Task: estimate the r2SCAN+U result for monoclinic Ni5O18Te3Zn4 (C2/c, #15).
Answer: formation energy -1.4 eV/atom

Q: What does r2SCAN give for hexagonal AuC2InNb4 (P-6m2, #187)?
A: The formation energy is -0.5 eV/atom.

Q: What does r2SCAN give for pure-silica ZSM-23 (O2Si) (Pmmn, #59)?
A: The formation energy is -3.0 eV/atom.
Experimentally, O2Si (alpha quartz, P3121) has a formation enthalpy of -910.94 kJ/mol.

Task: estimate the r2SCAN+U+rVV10 result for trigonal Br6RbScV (P-31c, #163).
Answer: formation energy -1.7 eV/atom

Task: estimate the r2SCAN result for ScCr2B2 (I4/mmm).
Answer: formation energy -0.4 eV/atom

Task: estimate the r2SCAN result for tetragonal PdV2 (P4/nmm, #129).
Answer: formation energy -0.2 eV/atom

Q: What does r2SCAN+rVV10 give for monoclinic NpS6Sc2Tl2 (C2/m, #12)?
A: The formation energy is -1.7 eV/atom.

Q: What does r2SCAN give for hexagonal GeMnNb (P-62m, #189)?
A: The formation energy is -0.4 eV/atom.

Q: What does r2SCAN give for SrAgSn (P-6m2)?
A: The formation energy is -0.6 eV/atom.

Task: estimate the r2SCAN result for triclinic Pd2PtSn8 (P-1, #2).
Answer: formation energy -0.2 eV/atom

Task: estimate the r2SCAN+U result for hexagonal Be3F9KNi (P-6c2, #188).
Answer: formation energy -3.2 eV/atom

Task: estimate the r2SCAN+U result for orthorhombic FeNpO8Y2 (Cmmm, #65).
Answer: formation energy -3.0 eV/atom

Q: What does r2SCAN give for monoclinic Be2Cs2F7 (C2/m, #12)?
A: The formation energy is -3.0 eV/atom.

Q: What does r2SCAN give for SrSc2In2 (P4/mbm)?
A: The formation energy is -0.4 eV/atom.

Q: What does r2SCAN+rVV10 give for tetragonal BiInSn2Te4 (I-4m2, #119)?
A: The formation energy is -0.3 eV/atom.

Task: estimate the r2SCAN result for hexagonal Ag3Au3Zn10 (P-62m, #189).
Answer: formation energy -0.1 eV/atom